DFT results

La2MnFeSi4 in Amm2 by r2SCAN meta-GGA => number of 3d electrons per iron atom in filled states 6.8, Fe 3d-band center vs. EF (occupied states) -2.18 eV, number of 3p electrons per silicon atom in filled states 3.0, Si 3p-band center vs. EF (occupied states) -3.35 eV
Rb4Y3UTe8 in R-3m by r2SCAN+rVV10 => net magnetization 0.058 T